First-principles data

formula, space group, case, method, remark, DOS within ~0.4 eV of E_F [states/eV per atom]
Nb₂BGe, P6₃/mmc, "neutral antisite Ge on the B sublattice, simulation box of 32 atoms", rMS-RPBEl, doubtful, 0.449